Computed values

compound, system, theory, remark, result
amorphous InGaZnO4 of low density (5.53 g/cm³), "Ga atom (bonded to 4 O at 1.81 to 1.86 Å) (the 2nd highest in coupling of 3 such), defect-free, quenched sample 1", r²SCAN with semicore states, such values missed their lab check; a learned potential made the glass, gallium-71 quadrupolar coupling C_Q 14.3 MHz
amorphous indium gallium zinc oxide with an atomic ratio of In:Ga:Zn = 2:1:1, "Ga atom (bonded to 4 O at 1.84 to 1.87 Å), no defects, quench #7", r²SCAN with semicore states, such values missed their lab check; a learned potential made the glass, gallium-71 quadrupolar coupling C_Q 5.9 MHz
amorphous In-Ga mixed oxide with a molar In-to-Ga ratio of 1:2, "Ga atom (neighbours O at 1.88, 1.94, 1.94, 1.97 and 1.98 Å; nearest metal In at 3.01 Å; 3.2 Å from the defect) at interstitial H (charge +1; as a hydroxyl; nearest metals Ga at 2.3 Å, In at 2.5 Å, Ga at 2.7 Å, Ga at 2.8 Å and In at 3.1 Å)", HSE06 on r²SCAN geometries, such values missed their lab check; a learned potential made the glass, gallium-71 quadrupolar coupling C_Q 22.9 MHz; EFG asymmetry parameter η 0.72
amorphous Ga-Zn oxide (Ga:Zn = 5:1), "Ga atom (bonded to 4 O at 1.83 to 1.89 Å), defect-free, quenched sample 2", r²SCAN with semicore states, such values missed their lab check; a learned potential made the glass, gallium-71 quadrupolar coupling C_Q 13.4 MHz
amorphous Ga2O3, "Ga atom (bonded to 4 O; 3.45 Å from the defect) at an O vacancy holding one H (charge +1; as H on metal; the missing O was bonded to 3 Ga; nearest metals Ga at 1.8 Å, Ga at 1.8 Å, Ga at 2.6 Å, Ga at 3.1 Å and Ga at 3.4 Å)", HSE06 on r²SCAN geometries, such values missed their lab check; a learned potential made the glass, gallium-71 quadrupolar coupling C_Q 15.9 MHz
amorphous indium gallium zinc oxide with an atomic ratio of In:Ga:Zn = 1:3:2, "Ga atom (with a share of the trapped electrons; neighbours O at 1.89, 1.91, 2.04 and 2.10 Å; nearest metal Ga at 2.45 Å; 2.42 Å from the defect) at interstitial H (charge -1; as a hydroxyl; nearest metals Ga at 2.4 Å, Zn at 2.7 Å, Ga at 2.9 Å, In at 3.1 Å and In at 3.2 Å)", HSE06 on r²SCAN geometries, "such values missed their lab check; a learned potential made the glass; metals trap two of the electrons, and in HSE06 such forms are almost never as stable as charge +1; includes a lasting rearrangement of the glass", gallium-71 quadrupolar coupling C_Q -18.5 MHz; EFG asymmetry parameter η 0.75
amorphous indium gallium zinc oxide with an atomic ratio of In:Ga:Zn = 4:1:1, "Ga atom (bonded to 5 O; 3.96 Å from the defect) at an O vacancy (charge +2; the missing O was bonded to 2 In and 2 Ga; nearest metals Ga at 2.2 Å, In at 2.3 Å, In at 2.5 Å, Ga at 2.8 Å and Zn at 3.3 Å)", r2SCAN, such values missed their lab check; a learned potential made the glass; includes a lasting rearrangement of the glass, gallium-71 quadrupolar coupling C_Q -17.1 MHz; EFG asymmetry parameter η 0.58
amorphous indium gallium zinc oxide with an atomic ratio of In:Ga:Zn = 2:3:1, "Ga atom (bonded to 4 O at 1.82 to 1.94 Å), no defects, quench #2", HSE06 on r²SCAN geometries, such values missed their lab check; a learned potential made the glass, gallium-71 quadrupolar coupling C_Q -27.6 MHz
amorphous In-Ga mixed oxide with a molar In-to-Ga ratio of 1:1, "Ga atom (bonded to 4 O at 1.84 to 1.89 Å), no defects, quench #3", HSE06 on r²SCAN geometries, such values missed their lab check; a learned potential made the glass, gallium-71 quadrupolar coupling C_Q 13.7 MHz
amorphous In-Ga-Zn oxide (In:Ga:Zn = 1:3:6), "Ga atom (bonded to 4 O; 2.91 Å from the defect) at interstitial H (charge -1; as a hydroxyl; nearest metals Zn at 2.4 Å, Ga at 2.4 Å, Zn at 2.6 Å, Ga at 2.9 Å and Zn at 3.2 Å)", LAK on r²SCAN geometries, "such values missed their lab check; a learned potential made the glass; it may ionize in a larger cell; metals trap two of the electrons, and in HSE06 such forms are almost never as stable as charge +1", gallium-71 quadrupolar coupling C_Q 10.8 MHz
amorphous In-Ga mixed oxide with a molar In-to-Ga ratio of 3:1, "Ga atom (bonded to 4 O; 3.90 Å from the defect) at an O vacancy holding one H (charge -1; as H on metal; the missing O was bonded to 3 In and 1 Ga; nearest metals Ga at 1.3 Å, In at 1.7 Å, In at 2.6 Å, In at 2.6 Å and In at 3.7 Å)", r2SCAN, "such values missed their lab check; a learned potential made the glass; metals trap two of the electrons, and in HSE06 such forms are almost never as stable as charge +1", gallium-71 quadrupolar coupling C_Q -14.4 MHz; EFG asymmetry parameter η 0.70
amorphous indium gallium zinc oxide with an atomic ratio of In:Ga:Zn = 1:4:1, "Ga atom (bonded to 4 O; 3.42 Å from the defect) at an O vacancy (charge 0; the missing O was bonded to 3 Ga; nearest metals Ga at 1.4 Å, Ga at 1.6 Å, Ga at 2.1 Å, Ga at 2.8 Å and Ga at 3.4 Å)", HSE06 on r²SCAN geometries, such values missed their lab check; a learned potential made the glass, gallium-71 quadrupolar coupling C_Q -14.4 MHz
amorphous In-Ga mixed oxide with a molar In-to-Ga ratio of 2:1, "Ga atom (bonded to 4 O at 1.83 to 1.94 Å), no defects, quench #1", r2SCAN, such values missed their lab check; a learned potential made the glass, gallium-71 quadrupolar coupling C_Q 19.2 MHz; EFG asymmetry parameter η 0.56
amorphous Ga-Zn mixed oxide with a molar Ga-to-Zn ratio of 2:1, "Ga atom (bonded to 4 O and 1 H; to 4 O without the defect; 1.87 Å from the defect) at an O vacancy holding two H (charge 0; as two H on metals; the missing O was bonded to 3 Ga; nearest metals Ga at 1.6 Å, Ga at 2.2 Å, Ga at 3.1 Å, Zn at 3.2 Å and Ga at 3.3 Å)", HSE06 on r²SCAN geometries, "such values missed their lab check; a learned potential made the glass; the sign means little, as η is near 1", gallium-71 quadrupolar coupling C_Q -27.6 MHz
amorphous In-Ga mixed oxide with a molar In-to-Ga ratio of 1:5, "Ga atom (bonded to 4 O; 3.40 Å from the defect) at interstitial H (charge -1; as H on metal; nearest metals Ga at 1.5 Å, Ga at 2.8 Å, Ga at 3.1 Å, Ga at 3.3 Å and In at 3.4 Å)", LAK on r²SCAN geometries, such values missed their lab check; a learned potential made the glass; usually not the lowest form at this charge, gallium-71 quadrupolar coupling C_Q -19.6 MHz
amorphous indium gallium zinc oxide with an atomic ratio of In:Ga:Zn = 4:2:3, "Ga atom (bonded to 5 O; 2.47 Å from the defect) at interstitial H (charge -1; as a hydroxyl; nearest metals Zn at 2.4 Å, Ga at 2.5 Å, Zn at 3.0 Å, In at 3.2 Å and Ga at 3.3 Å)", HSE06 on r²SCAN geometries, "such values missed their lab check; a learned potential made the glass; it may ionize in a larger cell; metals trap two of the electrons, and in HSE06 such forms are almost never as stable as charge +1; includes a lasting rearrangement of the glass", gallium-71 quadrupolar coupling C_Q 8.5 MHz